Calculated properties

H loss from SiHN(C(CH3)(NCH3))(CH3)* to give SiN(C(CH3)(NCH3))(CH3)* + H* on the Rh(111) facet by RPBE//rev-vdW-DF2 (remark: no saddle, as the path falls straight to the products; the top lies below the separated reactants or products) => energy of the highest point on the proposed path relative to the adsorbed reactant -0.27 eV
surface reaction Ni(CH3N(CH2)CH2CH2N(CH3)CH3)Cl2(ads) → NiCl2(ads) + CH3N(CH2)CH2CH2N(CH3)CH3(ads) on NiSi(111), Ni/Si-terminated by optB88-vdW//rev-vdW-DF2 (remark: the same calculation in rev-vdW-DF2 missed its lab check; the barrier may be far too high, as the path may not begin at the reactant's lowest pose; no saddle, as the path falls straight to the products) => energy of the highest point on the proposed path relative to the adsorbed reactant 0.26 eV
Mo(N(CH3)2)4(ad) → Mo(N(CH3)2)3(ad) + N(CH3)2(ad) on Mo3Si(110) (Si-terminated) by optB88-vdW//rev-vdW-DF2 (remark: the same calculation in rev-vdW-DF2 missed its lab check; an adsorbed state has a lower form, perhaps behind a barrier; no saddle was found on the path) => energy of the highest point on the proposed path relative to the adsorbed reactant 0.24 eV
CuCl* → Cu* + Cl* on Al-terminated θ-CuAl2(001) by RPBE//rev-vdW-DF2 (remark: the surface itself rearranges; no saddle, as the path falls straight to the products) => energy of the highest point on the proposed path relative to the adsorbed reactant 0.27 eV, apparent activation energy along the proposed path, relative to the reactant in the gas phase -2.45 eV
formation of Al(N(CH3)2)* and (Cp)* from Al(N(CH3)2)(Cp)* on NiAl(110) with a terminating layer of Al and Ni atoms by RPBE//rev-vdW-DF2 (remark: no saddle was found on the path) => energy of the highest point on the proposed path relative to the adsorbed reactant 0.93 eV
decomposition AlHF* → AlF* + H* over Al-terminated γ-TiAl(110) by RPBE//rev-vdW-DF2 (remark: no saddle was found on the path) => energy of the highest point on the proposed path relative to the adsorbed reactant 0.20 eV
Mo(NH)Cl3(ad) → Mo(HCl)NCl2(ad) step on the Mo/N termination of β-Mo2N(001) by optB88-vdW//rev-vdW-DF2 (remark: the same calculation in rev-vdW-DF2 missed its lab check; the program warned about an electronic state; no saddle was found on the path) => energy of the highest point on the proposed path relative to the adsorbed reactant 2.19 eV
dissociation of adsorbed AlBr2I into AlBr2* and I* on Al-terminated Al3Ti(110) by optB88-vdW//rev-vdW-DF2 (remark: the same calculation in rev-vdW-DF2 missed its lab check; no saddle was found on the path) => energy of the highest point on the proposed path relative to the adsorbed reactant 0.05 eV, apparent activation energy along the proposed path, relative to the reactant in the gas phase -2.21 eV
the reaction AlH2(Me-amd)* → AlH(Me-amd)* + H* on Al/Sc-terminated Al3Sc(111), Me-amd: N,N'-dimethylacetamidinate by optB88-vdW//rev-vdW-DF2 (remark: the same calculation in rev-vdW-DF2 missed its lab check; no saddle, as the path falls straight to the products; the top lies below the separated reactants or products) => energy of the highest point on the proposed path relative to the adsorbed reactant -0.04 eV, apparent activation energy along the proposed path, relative to the reactant in the gas phase -1.53 eV
the reaction SiIOCH(CH3)2* → SiOCH(CH3)2* + I* on Si-terminated C54-TiSi2(111) by rev-vdW-DF2 (remark: this method missed its lab check; no saddle, as the path falls straight to the products) => energy of the highest point on the proposed path relative to the adsorbed reactant 0.31 eV
surface reaction SiCl3* → SiCl2* + Cl* on the Si-terminated MnP-type RhSi(011) surface (axes b < a < c) by r2SCAN+rVV10//rev-vdW-DF2 (remark: the same calculation in rev-vdW-DF2 missed its lab check; no saddle, as the path falls straight to the products; the top lies below the separated reactants or products) => energy of the highest point on the proposed path relative to the adsorbed reactant -0.05 eV
scission of surface-bound Ir(PF3)3 into surface-bound Ir(PF3)2 and PF3 on Ir(111) by rev-vdW-DF2 (remark: this method missed its lab check; no saddle, as the path falls straight to the products) => energy of the highest point on the proposed path relative to the adsorbed reactant 0.12 eV
surface reaction W(CO)4_ads → W(CO)3_ads + CO_ads on tetragonal WSi2(112), Si termination by RPBE//rev-vdW-DF2 (remark: no saddle, as the path falls straight to the products) => energy of the highest point on the proposed path relative to the adsorbed reactant 0.05 eV
the reaction Ru(PhEt)(chd)* → Ru(PhEt)* + chd* on Ru(0001) precovered with 5.0 H per nm², 1.59 nm² cell, PhEt: ethylbenzene, chd: 1,3-cyclohexadiene by RPBE//rev-vdW-DF2 (remark: the search may have missed a lower arrangement of the layer; no saddle, and the path may rise further; the reactant is unbound in this method, so this means little) => energy of the highest point on the proposed path relative to the adsorbed reactant 3.64 eV
reaction Co(CH3C(O)CHC(CH2)O)(acac)2* → Co(acac)2* + CH3C(O)CHC(CH2)O* on Al/Co-terminated CoAl(110), acac: acetylacetonate by rev-vdW-DF2 (remark: this method missed its lab check; close to its periodic image, so may depend on the cell's size; no saddle was found on the path) => energy of the highest point on the proposed path relative to the adsorbed reactant 0.19 eV
elementary step TaH2* → TaH* + H* on the N-terminated (10-11) surface of ε-phase TaN by RPBE//rev-vdW-DF2 (remark: no saddle, as the path falls straight to the products) => energy of the highest point on the proposed path relative to the adsorbed reactant 0.52 eV